- KLiZrF6 in P4/nmm: r2SCAN meta-GGA total magnetic moment per atom 0.00 μB/atom
- ErPdSb in P6_3mc: r2SCAN+rVV10 formation enthalpy -1.18 eV/atom
- Mn2Cu2BeP2 in Cmcm: r2SCAN+rVV10 total magnetic moment per atom 0.00 μB/atom
- CoVO3 in P-1, double counting: fixed, kelvin: 600: PBEsol+DMFT at 600 K with a fixed double counting, paramagnetic DMFT bandgap Eg in the PM phase 0.0 eV, DFT+DMFT mass enhancement factor 1.7, γ per formula unit (DMFT) 26.5 mJ/(mol K²), maximum single-axis long-lived local moment of the paramagnetic phase from DMFT 2.7 μ_B, largest single-axis instantaneous local moment from dynamical mean-field theory 2.80 μ_B